Computed values

Crystal  Space group  System  expt.  Theory  Remark  Electron band mass [m_0]
Ba1 O6 Sr1 Zr2  #44  -  -  PBE  -  0.67
indium pyrosilicate (In<sub>2</sub>Si<sub>2</sub>O<sub>7</sub>)  #12  +2.25% biaxial strain in the (100) plane  -  PBE+D3(BJ)  -  0.33
O6 Se1 Sn3  #2  -  -  LDA  -  0.65
yttrium(III) oxide (Y<sub>2</sub>O<sub>3</sub>)  #206  on the lattice of In2O3  -  r²SCAN  -  0.62
SrPbHf2O6  P4/mmm  -  -  r²SCAN  doubtful  0.81
Cs2RbInF6  Fm-3m  -4.5% uniaxial strain along [111], other dimensions held  -  PBEsol  -  0.49
Mo1 S2 Te2 W1  -  two-dimensional crystal, +4.8% biaxial strain in its plane  -  GLLB-SC  -  0.35
Al1 Ga3 N4  #156  +0.8% uniaxial strain along [0001]  -  PBEsol  -  0.20
As2 Cs1 F12 Tl1  #2  -1.2% biaxial strain in the (001) plane  -  PBE  -  1.05
LiCuTa2O6  R3  -  -  PBE  -  0.87
Pb2 S2 Se1 Zn1  #8  -  -  PBE  doubtful: the cell's symmetry or starting geometry may have kept it from a lower structure  0.28
Hf1 O6 Pb2 Zr1  #99  -  -  PBE  -  0.33
perovskite KZnF3  Pm-3m  -0.75% uniaxial strain along [001]  -  PBEsol  -  0.44
W3MoO12  P4  -  -  PBE  doubtful  0.23
Ge3 Si13  #8  +0.8% biaxial strain in the (001) plane  -  PBEsol  -  0.26
TlRbSn2I6  P4/mmm  -  -  PBE  -  0.09
Se1 Te3 Zn4  #215  -  -  LDA  -  0.09
ScB2N3  Amm2  -  -  rev-vdW-DF2  -  1.02
B2 O6 Sc1 Y1  #148  +3% biaxial strain in the (0001) plane  -  r²SCAN  -  1.57
Cd1 Mg1 Te2  #160  -2% biaxial strain in the (0001) plane  -  PBE  -  0.12
B2 N1 P1  -  two-dimensional crystal, -1.6% uniaxial strain along a shortest lattice vector  -  GFN1-xTB (tight binding)  -  0.54
rock salt potassium fluoride  -  at 7.5 GPa  -  rSCAN  -  0.52
Ga2 N4 Sc1 Y1  #8  -  -  PBE  -  0.18
Ge4 S1 Se1 Te2  -  two-dimensional crystal  -  r²SCAN  doubtful  0.19
O6 Ti2 Zr1  #5  +0.75% biaxial strain in the (100) plane  -  LDA  -  1.14
Hf1 La4 O12 Zr2  #148  -  -  PBE  -  1.38
Ba1 I1 Lu1 O2  #63  -  -  PBEsol  -  0.34
TiO2(B)  C2/m  -3% uniaxial strain along [010], other dimensions held  unstrained TiO2 (anatase, I41/amd): electron mass = 1 m_e (smallest effective mass, slightly oxygen-deficient)  r²SCAN  -  1.96
Ga1 N3 Y2  #156  -  -  PBEsol  -  0.22
Al1 O6 Sc3  #8  -1.6% uniaxial strain along [010]  -  PBE  -  1.59
Mg3 S2 Te1  #156  -  -  LDA  -  0.23
Al1 La2 Lu1 O6  #6  +1.6% biaxial strain in the (001) plane, other dimensions held  -  PBE  -  0.52